Computed values

Compound, Symmetry, Theory, Result
(110)-oriented cubic Pr₂Sn₂O₇ surface, "Fd-3m, no. 227", the study of adsorption in HSE06 (starting from r²SCAN's structures), H adsorption energy (HSE06) -1.40 eV
(010)-oriented Sc2S3-type Lu₂Se₃ surface, -, DFT-r2SCAN, surface energy σ 0.51 J m-2